With DFT-PBEsol, we obtain for tetragonal KAlTe2 (space group I4/mcm) a volume of 31.2 Å³/atom.